Calculated properties

a mean-field microkinetic model on r2SCAN+rVV10//rev-vdW-DF2 (worse than guessing on published processes) gives Ru(hfac)2(CO)2/H2O thermal ALD of Ru on Ru(0001) (doses: 10 Pa for 2 s then 100 Pa for 10 s, with 5 s purges, hfac: hexafluoroacetylacetonate) (remark: this model missed its lab check; the model has no sink for the precursor's carbon, so any that stays limits growth; self-limited growth) a net areal density of Ru atoms added per cycle at 300 °C of 1.2 atoms/nm² and a net areal density of Ru atoms added per cycle at 400 °C of 1.1 atoms/nm².